DFT results

1. Ta4TiTl3 [Cmmm]: PET-OMat-S (machine-learned potential) (remark: doubtful: the cell and its end members may not have kept one structure) energy of mixing from Ti5Tl3 and Ta5Tl3 in the Cmmm structure 15.93 meV/atom